Computed values

Q: What does PET-OMat-S (machine-learned potential) give for Ti3Hf2Zr3Si8 (Pmm2) (remark: without LO-TO splitting)?
A: The highest-frequency Γ mode without LO–TO splitting is 373 cm^-1.

Task: estimate the PBE result for an atomically thin sheet of Bi2Te3 (bismuth telluride) (remark: without LO-TO splitting).
Answer: highest-frequency Γ mode without LO–TO splitting 142 cm^-1

Q: What does PBEsol give for Ga2O3 (gallium oxide) (R3m, No. 160) (using the Al2O3 cell parameters) (remark: without LO-TO splitting)?
A: The highest-frequency Γ mode without LO–TO splitting is 865 cm^-1.
As measured, unstrained Ga2O3 (β, C2/m) has a highest zone-centre phonon of 772 cm⁻¹ (298 K, Ag(10), highest Raman-active mode).

Q: What does PET-OMat-S (machine-learned potential) give for Sn4SSe2Te (Cm, No. 8) (remark: without LO-TO splitting)?
A: The highest-frequency Γ mode without LO–TO splitting is 168 cm^-1.

Q: What does PBE give for cubic CsHgCl3 (Pm-3m, No. 221) (uniaxial strain ε = -1.5% along [110]) (remark: without LO-TO splitting)?
A: The highest-frequency Γ mode without LO–TO splitting is 199 cm^-1.

Task: estimate the CHGNet 0.3.0 (machine-learned potential) result for a sheet of GeS (remark: without LO-TO splitting).
Answer: highest-frequency Γ mode without LO–TO splitting 233 cm^-1

Q: What does PET-OMat-S (machine-learned potential) give for BiRuV2O6 (R3, No. 146) (remark: not the ground state; without LO-TO splitting)?
A: The highest-frequency Γ mode without LO–TO splitting is 606 cm^-1.

Task: estimate the SevenNet-0 (machine-learned potential) result for Pd2Si (palladium silicide) (Fm-3m, No. 225) (remark: without LO-TO splitting).
Answer: highest-frequency Γ mode without LO–TO splitting 270 cm^-1

Task: estimate the PBEsol result for Mg2ZnO3 (P-3m1, No. 164) (+1.5% (0001) biaxial strain) (remark: without LO-TO splitting).
Answer: highest-frequency Γ mode without LO–TO splitting 598 cm^-1

Task: estimate the rev-vdW-DF2 result for Pb4SSe3 (Pmm2, No. 25) (remark: without LO-TO splitting).
Answer: highest-frequency Γ mode without LO–TO splitting 172 cm^-1

Q: What does PBEsol give for Li2SbNbO6 (R-3) (+0.75% uniaxial strain along [0001]) (remark: without LO-TO splitting)?
A: The highest-frequency Γ mode without LO–TO splitting is 828 cm^-1.

Task: estimate the SevenNet-0 (machine-learned potential) result for an atomically thin sheet of HfSiTe (hafnium silicon telluride) (isotropic in-plane strain of +0.5%) (remark: without LO-TO splitting).
Answer: highest-frequency Γ mode without LO–TO splitting 278 cm^-1